Relaxed structures from a DFT study of Cl substituting for Mo at the coincidence interface of tetragonal MoSi2(110) with O-terminated α-quartz SiO2(0001)

They can include metastable forms and reference structures, such as a clean host or a free molecule. Learned potentials proposed many of the starting structures, and made any amorphous part.

A slab (ClMo46O84Si129, net moment 1.7 μB), relaxed in r2SCAN with the first 48 atoms held:
260
Lattice="13.5521 0 0 6.7438 11.755 0 0 0 35.76" pbc="T T F"
Si 11.735 5.017 15.068
Si 16.52 6.663 15.313
Si 7.005 3.799 15.428
Si 12.997 10.16 15.391
Si 10.858 0.272 15.528
Si 2.146 1.629 15.549
O 11.549 3.495 15.582
Si 7.978 8.313 15.636
O 16.354 5.294 16.173
O 13.618 8.91 16.209
O 2.365 0.235 16.319
O 11.591 6.006 16.345
O 16.378 7.924 16.29
O 7.434 2.557 16.372
O 6.739 5.064 16.422
O 17.234 10.795 16.534
O 12.468 11.173 16.567
O 11.331 1.356 16.683
O 1.94 2.75 16.739
O 8.478 7.139 16.692
O 7.2 9.367 16.652
Si 11.523 3.014 17.177
Si 16.282 5.297 17.862
Si 13.972 9.064 17.891
Si 16.12 10.508 17.946
Si 11.7 5.409 17.984
Si 7.162 2.565 18.054
Si 7.144 5.148 18.103
Si 9.457 6.569 18.131
Si 7.121 10.484 18.069
Si 11.685 10.558 18.084
Mo 9.457 11.721 18.245
Si 2.705 2.8 18.276
Mo 13.926 4.008 18.313
Mo 7.139 7.89 18.349
Mo 16.287 7.909 18.286
Mo 18.447 11.67 18.331
Mo 7.171 0.005 18.384
Mo 4.936 3.928 18.43
Mo 9.439 3.941 18.351
Si 13.987 6.564 18.393
Mo 11.673 7.933 18.424
Si 9.317 1.348 18.528
Si 4.974 1.372 18.454
Si 4.962 6.47 18.463
Si 9.544 9.224 18.472
Si 18.451 9.164 18.571
Si 13.327 1.708 18.715
O 4.016 2.942 6.504
O 4.983 1.687 6.689
O 5.43 7.739 6.849
O 13.777 0.624 6.862
O 8.922 5.309 6.884
O 11.011 8.505 6.964
O 15.113 11.374 7.11
O 15.074 5.351 7.188
O 7.626 11.169 7.71
Si 4.433 2.479 7.996
O 8.367 6.205 8.108
O 17.596 9.545 8.067
O 11.451 7.615 8.235
O 15.633 4.367 8.334
Si 5.094 8.264 8.332
Si 9.087 4.778 8.402
O 16.237 9.177 8.431
Si 13.545 0.547 8.46
Si 10.58 8.976 8.451
Si 15.377 10.636 8.485
Si 14.602 5.572 8.723
O 5.467 3.343 8.87
O 3.418 1.701 8.967
O 8.161 3.588 8.965
O 9.077 8.892 8.96
O 12.12 0.212 9.08
O 10.516 4.705 9.111
O 6.397 8.836 9.107
O 13.122 5.208 9.181
O 11.347 10.197 9.181
O 4.347 7.209 9.312
O 14.044 10.126 9.268
O 14.308 1.578 9.435
O 16.226 11.613 9.481
O 15.197 6.769 9.616
Si 6.767 3.547 9.796
Si 7.784 8.753 9.906
Si 11.769 5.091 10.046
Si 2.24 1.771 10.06
Si 12.687 10.221 10.106
Si 10.924 0.047 10.151
Si 16.658 7.013 10.31
O 6.629 4.958 10.572
O 7.832 7.36 10.729
O 6.85 2.325 10.844
O 2.298 3.209 10.777
O 11.477 6.482 10.826
O 7.869 9.998 10.948
O 10.853 1.417 11
O 12.665 11.582 10.988
O 2.451 0.578 11.14
O 11.97 3.877 11.104
O 3.409 5.646 11.136
O 12.577 8.937 11.086
O 17.997 10.537 11.127
O 16.55 8.271 11.333
Si 7.287 6.074 11.528
Si 6.498 1.089 11.807
Si 2.719 4.363 11.815
Si 12.04 7.62 11.831
Si 11.323 2.638 11.919
Si 8.499 11.105 11.93
Si 17.296 9.47 12.123
O 8.594 5.43 12.246
O 14.878 4.824 12.499
O 7.881 0.682 12.562
O 6.133 6.503 12.574
O 13.292 7.013 12.643
O 10.002 3.185 12.688
O 3.797 3.755 12.845
O 10.803 8.069 12.796
O 7.25 11.659 12.803
O 5.361 1.562 12.873
O 12.452 2.074 12.942
O 9.65 10.469 12.883
O 16.195 10.279 13.004
O 18.443 8.819 13.08
Si 9.337 4.507 13.334
Si 14.186 5.938 13.437
Si 15.329 11.479 13.645
Si 13.248 0.925 13.744
Si 4.568 2.67 13.743
Si 5.538 7.473 13.714
Si 10.365 9.305 13.743
O 10.549 5.351 14.017
O 15.357 6.734 14.197
O 8.23 4.088 14.432
O 13.206 5.15 14.447
O 11.714 9.811 14.478
O 14.146 10.863 14.54
O 12.171 0.049 14.615
O 9.581 0.607 14.607
O 4.424 6.691 14.581
O 6.829 7.839 14.638
O 14.325 1.654 14.708
O 3.459 1.942 14.672
O 5.636 3.47 14.653
O 9.279 8.839 14.869
Mo 1.566 1.971 20.505
Si 8.336 3.291 20.508
Si 12.815 3.395 20.534
Si 6.066 4.569 20.539
Si 10.572 4.592 20.457
Si 15.077 4.618 20.504
Mo 8.319 5.916 20.549
Si 10.585 7.223 20.542
Si 15.123 7.238 20.528
Si 8.278 8.504 20.547
Si 12.829 8.548 20.52
Si 8.316 11.126 20.504
Si 12.837 11.111 20.515
Si 17.316 11.127 20.503
Si 8.298 0.642 20.619
Si 3.796 0.653 20.556
Mo 6.053 1.977 20.626
Mo 10.599 1.966 20.602
Si 3.814 3.317 20.573
Mo 3.802 5.923 20.622
Mo 12.841 5.934 20.57
Si 6.075 7.208 20.587
Si 17.302 8.513 20.63
Mo 6.064 9.82 20.628
Mo 10.553 9.836 20.637
Mo 15.094 9.821 20.626
Si 12.837 0.566 20.682
Mo 2.673 0.044 22.837
Si 4.949 1.332 22.809
Si 9.48 1.342 22.805
Si 13.992 1.354 22.826
Si 2.664 2.639 22.8
Si 7.189 2.631 22.832
Si 11.709 2.642 22.846
Mo 4.932 3.943 22.838
Mo 9.453 3.941 22.811
Mo 13.971 3.942 22.807
Si 7.2 5.258 22.788
Si 11.716 5.262 22.786
Si 16.224 5.256 22.831
Si 9.425 6.548 22.773
Si 4.918 6.553 22.823
Si 13.954 6.566 22.778
Mo 7.183 7.853 22.85
Mo 11.703 7.865 22.826
Si 9.44 9.174 22.814
Si 13.969 9.187 22.799
Si 18.481 9.171 22.835
Si 11.699 10.478 22.844
Si 16.204 10.471 22.827
Mo 7.206 0.034 22.864
Mo 11.717 0.038 22.86
Mo 16.224 7.867 22.871
Si 7.178 10.458 22.874
Si 10.555 4.597 25.024
Si 10.597 7.218 25.045
Mo 6.066 9.831 25.049
Si 3.785 0.648 25.075
Si 8.332 0.684 25.129
Si 12.844 0.68 25.099
Mo 1.557 2.01 25.073
Mo 6.053 1.979 25.103
Mo 10.603 2.02 25.136
Si 3.807 3.285 25.124
Si 8.33 3.296 25.059
Si 6.037 4.572 25.064
Si 15.086 4.611 25.098
Mo 3.797 5.882 25.083
Mo 8.309 5.893 25.065
Mo 12.846 5.916 25.057
Si 6.056 7.244 25.136
Si 15.129 7.252 25.074
Si 8.306 8.486 25.124
Si 12.824 8.521 25.076
Mo 10.566 9.806 25.073
Mo 15.076 9.85 25.101
Si 8.297 11.118 25.113
Si 12.83 11.135 25.144
Si 17.382 11.119 25.13
Si 12.823 3.311 25.18
Si 17.354 8.543 25.166
Si 13.962 1.546 27.232
Si 11.642 5.224 27.174
Si 9.478 6.605 27.242
Si 14.03 6.699 27.246
Mo 7.207 0.049 27.343
Mo 11.775 0.147 27.331
Si 4.89 1.156 27.329
Si 7.224 2.62 27.278
Mo 9.456 3.989 27.27
Si 7.152 5.127 27.256
Si 4.964 6.361 27.261
Mo 7.234 7.691 27.349
Mo 11.734 7.809 27.276
Mo 16.207 7.962 27.32
Si 13.947 9.209 27.349
Si 7.145 10.198 27.272
Si 16.241 10.686 27.266
Mo 9.336 11.705 27.286
Si 2.703 2.456 27.363
Mo 4.927 3.841 27.354
Mo 13.943 4.081 27.353
Si 16.232 5.449 27.364
Si 9.501 9.132 27.361
Si 11.617 10.399 27.377
Si 9.503 1.42 27.458
Mo 11.725 2.66 27.771
Cl 5.095 7.942 28.88
Si 0.396 0.021 28.965
Si 2.628 3.946 29.11
Si 8.402 5.75 29.135
Si 12.775 5.91 29.104
Si 5.988 2.067 29.178
Si 15.393 9.667 29.187

A slab (Mo47O84Si129, net moment 1.5 μB), relaxed in r2SCAN with the first 48 atoms held:
260
Lattice="13.5521 0 0 6.7438 11.755 0 0 0 35.76" pbc="T T F"
Si 11.735 5.017 15.068
Si 16.52 6.663 15.313
Si 7.005 3.799 15.428
Si 12.997 10.16 15.391
Si 10.858 0.272 15.528
Si 2.146 1.629 15.549
O 11.549 3.495 15.582
Si 7.978 8.313 15.636
O 16.354 5.294 16.173
O 13.618 8.91 16.209
O 2.365 0.235 16.319
O 11.591 6.006 16.345
O 16.378 7.924 16.29
O 7.434 2.557 16.372
O 6.739 5.064 16.422
O 17.234 10.795 16.534
O 12.468 11.173 16.567
O 11.331 1.356 16.683
O 1.94 2.75 16.739
O 8.478 7.139 16.692
O 7.2 9.367 16.652
Si 11.523 3.014 17.177
Si 16.282 5.297 17.862
Si 13.972 9.064 17.891
Si 16.12 10.508 17.946
Si 11.7 5.409 17.984
Si 7.162 2.565 18.054
Si 7.144 5.148 18.103
Si 9.457 6.569 18.131
Si 7.121 10.484 18.069
Si 11.685 10.558 18.084
Mo 9.457 11.721 18.245
Si 2.705 2.8 18.276
Mo 13.926 4.008 18.313
Mo 7.139 7.89 18.349
Mo 16.287 7.909 18.286
Mo 18.447 11.67 18.331
Mo 7.171 0.005 18.384
Mo 4.936 3.928 18.43
Mo 9.439 3.941 18.351
Si 13.987 6.564 18.393
Mo 11.673 7.933 18.424
Si 9.317 1.348 18.528
Si 4.974 1.372 18.454
Si 4.962 6.47 18.463
Si 9.544 9.224 18.472
Si 18.451 9.164 18.571
Si 13.327 1.708 18.715
O 4.018 2.94 6.503
O 4.986 1.685 6.691
O 5.432 7.739 6.85
O 13.775 0.628 6.862
O 8.922 5.312 6.885
O 11.012 8.505 6.967
O 15.115 11.377 7.111
O 15.073 5.351 7.188
O 7.625 11.172 7.708
Si 4.433 2.479 7.996
O 8.367 6.206 8.11
O 17.594 9.545 8.065
O 11.45 7.615 8.239
O 15.632 4.368 8.335
Si 5.093 8.265 8.332
Si 9.086 4.779 8.402
O 16.235 9.177 8.429
Si 13.544 0.549 8.46
Si 10.578 8.977 8.453
Si 15.376 10.637 8.485
Si 14.601 5.573 8.723
O 5.465 3.344 8.871
O 3.416 1.702 8.966
O 8.16 3.588 8.963
O 9.075 8.894 8.959
O 12.119 0.212 9.08
O 10.514 4.705 9.113
O 6.395 8.839 9.108
O 13.121 5.209 9.18
O 11.345 10.197 9.183
O 4.346 7.21 9.312
O 14.042 10.126 9.266
O 14.307 1.578 9.436
O 16.226 11.611 9.483
O 15.196 6.77 9.617
Si 6.767 3.547 9.796
Si 7.782 8.754 9.907
Si 11.769 5.091 10.047
Si 2.239 1.772 10.06
Si 12.687 10.221 10.106
Si 10.923 0.047 10.152
Si 16.657 7.014 10.31
O 6.63 4.957 10.572
O 7.83 7.361 10.729
O 6.851 2.324 10.842
O 2.298 3.209 10.778
O 11.477 6.481 10.829
O 7.869 9.998 10.949
O 10.852 1.417 11.001
O 12.666 11.581 10.99
O 2.451 0.577 11.139
O 11.972 3.876 11.104
O 3.409 5.647 11.135
O 12.579 8.936 11.085
O 17.998 10.538 11.128
O 16.549 8.272 11.333
Si 7.287 6.074 11.528
Si 6.497 1.089 11.807
Si 2.719 4.364 11.816
Si 12.039 7.621 11.831
Si 11.323 2.639 11.919
Si 8.499 11.106 11.93
Si 17.296 9.471 12.123
O 8.594 5.432 12.247
O 14.877 4.827 12.496
O 7.88 0.684 12.564
O 6.132 6.502 12.574
O 13.29 7.015 12.647
O 10.001 3.187 12.687
O 3.794 3.758 12.848
O 10.802 8.071 12.795
O 7.25 11.661 12.803
O 5.36 1.564 12.87
O 12.451 2.075 12.943
O 9.65 10.471 12.884
O 16.195 10.281 13.004
O 18.442 8.819 13.081
Si 9.336 4.508 13.334
Si 14.185 5.939 13.437
Si 15.328 11.48 13.646
Si 13.248 0.926 13.744
Si 4.567 2.671 13.743
Si 5.538 7.473 13.714
Si 10.364 9.306 13.743
O 10.549 5.352 14.017
O 15.357 6.734 14.196
O 8.23 4.089 14.431
O 13.206 5.149 14.447
O 11.714 9.812 14.478
O 14.146 10.863 14.54
O 12.171 0.048 14.615
O 9.581 0.608 14.608
O 4.425 6.691 14.581
O 6.829 7.839 14.638
O 14.325 1.654 14.709
O 3.458 1.942 14.671
O 5.636 3.469 14.653
O 9.279 8.84 14.87
Mo 1.567 1.97 20.506
Si 8.337 3.291 20.509
Si 12.814 3.395 20.531
Si 6.066 4.568 20.543
Si 10.571 4.592 20.457
Si 15.077 4.617 20.504
Si 10.585 7.223 20.544
Si 15.122 7.237 20.524
Si 8.28 8.502 20.546
Si 12.827 8.548 20.523
Si 8.317 11.127 20.503
Si 12.836 11.111 20.515
Si 17.315 11.126 20.496
Si 8.297 0.642 20.618
Si 3.797 0.653 20.558
Mo 6.053 1.975 20.629
Mo 10.599 1.962 20.603
Si 3.815 3.317 20.575
Mo 3.803 5.921 20.622
Mo 8.318 5.918 20.555
Mo 12.838 5.934 20.57
Si 6.077 7.206 20.586
Si 17.303 8.513 20.626
Mo 6.064 9.82 20.629
Mo 10.552 9.837 20.64
Mo 15.092 9.821 20.625
Si 12.837 0.567 20.679
Mo 2.672 0.044 22.843
Si 4.95 1.333 22.814
Si 9.479 1.342 22.804
Si 13.993 1.355 22.822
Si 2.666 2.641 22.803
Si 7.188 2.631 22.836
Si 11.709 2.645 22.843
Mo 4.931 3.941 22.844
Mo 9.453 3.94 22.811
Mo 13.97 3.941 22.805
Si 7.2 5.254 22.8
Si 11.713 5.263 22.788
Si 16.223 5.254 22.836
Si 4.916 6.547 22.819
Si 9.427 6.548 22.78
Si 13.95 6.564 22.771
Mo 11.699 7.868 22.833
Si 9.442 9.174 22.817
Si 13.966 9.184 22.804
Si 18.488 9.175 22.839
Si 11.699 10.479 22.848
Si 16.201 10.469 22.815
Mo 7.206 0.03 22.869
Mo 11.725 0.029 22.855
Mo 7.179 7.865 22.856
Mo 16.221 7.865 22.855
Si 7.178 10.462 22.857
Si 10.552 4.597 25.026
Si 15.104 7.24 25.033
Si 3.788 0.653 25.081
Si 8.326 0.69 25.134
Si 12.841 0.691 25.083
Mo 1.558 1.999 25.073
Mo 6.054 1.978 25.111
Mo 10.604 2.01 25.117
Si 3.813 3.29 25.139
Si 8.326 3.301 25.061
Si 6.039 4.572 25.089
Si 15.086 4.602 25.093
Mo 3.788 5.888 25.08
Mo 8.313 5.894 25.067
Mo 12.85 5.914 25.056
Si 6.05 7.199 25.126
Si 10.586 7.222 25.072
Si 8.31 8.484 25.107
Si 12.821 8.522 25.095
Si 17.383 8.53 25.112
Mo 6.035 9.817 25.123
Mo 10.56 9.816 25.082
Mo 15.088 9.837 25.102
Si 8.297 11.118 25.111
Si 17.358 11.136 25.097
Si 12.817 3.306 25.182
Si 12.835 11.139 25.155
Si 13.929 1.539 27.226
Mo 9.476 3.977 27.248
Si 11.642 5.238 27.167
Mo 16.263 7.971 27.24
Mo 7.211 0.068 27.344
Mo 11.772 0.082 27.295
Si 4.885 1.171 27.335
Si 7.241 2.664 27.287
Mo 13.954 4.064 27.344
Si 7.125 5.186 27.289
Si 9.486 6.593 27.326
Si 13.998 6.662 27.264
Mo 7.157 7.757 27.293
Mo 11.737 7.815 27.277
Si 16.239 10.663 27.3
Mo 9.334 11.714 27.294
Si 9.531 1.414 27.435
Si 2.686 2.458 27.354
Mo 4.922 3.867 27.375
Si 16.256 5.456 27.37
Si 4.915 6.539 27.395
Si 9.493 9.12 27.361
Si 13.966 9.246 27.391
Si 7.176 10.229 27.357
Si 11.617 10.399 27.385
Mo 18.401 9.168 27.744
Mo 11.714 2.703 27.805
Si 0.406 0.096 29.05
Si 2.639 3.945 29.093
Si 12.795 5.773 29.137
Si 6.008 2.063 29.173
Si 8.333 5.81 29.181
Si 15.605 9.419 29.252
